Simulation summary

Si(111), with one OH on each top Si atom, reaction O-H* + MoO2Cl2 → O-MoO2Cl* + HCl (first ligand exchange), 1.15 nm² slab cell / transition-state theory on HSE06-D3(BJ)//r2SCAN+rVV10 (remark: r2SCAN+rVV10 missed its lab check on barriers) / log10 of the rate constant of crossing the barrier in s⁻¹ (from the adsorbed state, 300 °C) 6.4 / log10 of the rate constant of crossing the barrier in s⁻¹ (from the adsorbed state, 400 °C) 7.4
OH-terminated α-cristobalite SiO2(101), 4.9 single SiOH/nm², reaction O-Si(SiCl3)Cl2* + H2O → O-Si(SiCl3)Cl(OH)* + HCl (co-reactant's ligand exchange; following O-H* + Si2Cl6 → O-Si(SiCl3)Cl2* + HCl; the grafted Si is bonded to one O of the surface; SiCl3 = trichlorosilyl), 1.63 nm² slab cell / transition-state theory on r2SCAN+rVV10 (remark: this method missed its lab check on barriers) / log10 of the rate constant of crossing the barrier in s⁻¹ (from the adsorbed state, 300 °C) 7.5 / log10 of the rate constant of crossing the barrier in s⁻¹ (from the adsorbed state, 400 °C) 8.2
H-covered Si(001)-2×1, with its top two layers of Ge, reaction H* + H* → H2(g) (recombinative desorption; both atoms leave one Ge atom) with both atoms from the first of two neighbouring top atoms that aren't dimerised (GeH-H and GeH-H), 2.36 nm² slab cell / transition-state theory on ωB97M-V//r2SCAN+rVV10 (remark: r2SCAN+rVV10 missed its lab check on barriers) / log10 of the rate constant of crossing the barrier in s⁻¹ (400 °C) 0.6 / log10 of the rate constant of crossing the barrier in s⁻¹ (600 °C) 3.6 / log10 of the rate constant of crossing the barrier in s⁻¹ (800 °C) 5.5 / log10 of the rate constant of crossing the barrier in s⁻¹ (1000 °C) 6.8
β-Si3N4(0001) with respective NH2 and NH surface densities of 6.0 and 6.0 nm⁻², reaction N-SiH2Cl* + NH2 → N-SiHCl* + NH3 (hydrogen abstraction by a radical; following N-H* + SiH2Cl2 → N-SiH2Cl* + HCl; the grafted Si is bonded to one NH of the surface), periodic cell with a 1.50 nm² cross section / transition-state theory on HSE06-D3(BJ)//r2SCAN+rVV10 (remark: not checked against measurements) / log10 of the rate constant of crossing the barrier in s⁻¹ (from the adsorbed state, 300 °C) 11.2